DFT results

compound	space group	case	functional	remark	result	experiment
NaAlS2	I-42d	-	r2SCAN+rVV10	-	formation energy from the elements -1.4 eV atom⁻¹	-
Si with 37% Ge, doped with 10^19.4 cm⁻³ Ga, grown at 750 °C	-	-	our DFT code (r2SCAN)	in holes, at the solubility limit	log10 of the doping limit per cubic centimeter 20.39	-
CsCo<sub>3</sub>O<sub>6</sub>	P-31m	-	r2SCAN+U	-	formation energy from the elements -1.2 eV atom⁻¹	-
Bi<sub>2</sub>MgGeO<sub>6</sub>	R3	-	DFT-r2SCAN	-	r2SCAN-calculated ε<sub>inf</sub> 5.32	-
thallous tetrafluoroborate	Pnma	-	DD-r2SCANH with spin-orbit coupling	-	E<sub>g</sub>^dir − E<sub>g</sub> (DD-r2SCANH) 0.05 eV	-
Th<sub>3</sub>Sn<sub>2</sub>O<sub>8</sub>	I4/mmm	-	r2SCAN+rVV10	-	magnetization M 0.0 μB/atom	-
RbLiO	Pnma	element: Li, temperature: 600, vacancies: 2	PET-MAD, by classical dynamics	-	Arrhenius activation energy of lithium diffusivity with 2% of lithium sites unoccupied from MD simulations using a foundation potential -0.01 eV	-
LiIO<sub>2</sub>Cl<sub>2</sub>	Cmcm	-	DFT-r2SCAN	-	formation energy from the elements -0.8 eV atom⁻¹	-
TlPb<sub>2</sub>Br<sub>4</sub>Cl<sub>3</sub> (40-1) surface	C2/m	-	r2SCAN+rVV10	may be polar	surface energy σ 0.2 J/m2	-
Pd<sub>5</sub>P	Cmcm	-	DFT-r2SCAN	-	magnetization M 0.0 μB/atom	-
zinc-blende boron monophosphide	-	-	r2SCAN+rVV10	-	modulus of rigidity 174 GPa; Young's modulus E 390 GPa	shear modulus = 136 GPa, Young's modulus = 324 GPa
NV (q = −1) in diamond	-	-	VASP (PBE)	-	zero-field splitting parameter D 2973 MHz; dipolar hf parameter b (¹³C, C1) 26.5 MHz	-